compound  space group  system  theory  result
Ti4C3Sn  R-3m, no. 166  in the Ti4C3Bi lattice  PBEsol  density of states within about 0.2 eV of the Fermi energy 0.438 states/eV per atom
Er2CuO4  I4/mmm, no. 139  -  r2SCAN  density of states within about 0.2 eV of the Fermi energy 0.099 states/eV per atom; spin polarisation near the Fermi level 6.22 %; largest single-site spin moment (m_max) 2.904 μ_B
Ir3Ge  Fm-3m, no. 225  -  PBEsol+SOC  density of states within about 0.2 eV of the Fermi energy 1.443 states/eV per atom
WNi7  P-6m2  -  r2SCAN  density of states within about 0.2 eV of the Fermi energy 0.910 states/eV per atom